Computed values

* CsZn4BiAs2 in P4/mmm, at 1.5 GPa: PET-OMAD-S (machine-learned potential) (remark: without LO-TO splitting) highest phonon wavenumber at q = 0 (without LO–TO splitting) 228 1/cm
* CsInRuH6 in P312, No. 149: r2SCAN+D3(BJ)-ATM (remark: without LO-TO splitting) highest phonon wavenumber at q = 0 (without LO–TO splitting) 1948 1/cm